Computed values

crystal; space group; theory; interband ε2 (0.5 eV); interband ε2 (0.75 eV); interband ε2 (1 eV); interband ε2 (1.25 eV); interband ε2 (1.5 eV); interband ε2 (2 eV)
Cu15Au4Ge; P4/mmm, #123; DFT (r2SCAN); 108; 37; 16; 9.5; 7.2; 9.2
Sc3Cu8In; P3m1, #156; DFT (r2SCAN); 119; 67; 41; 34; 26; 18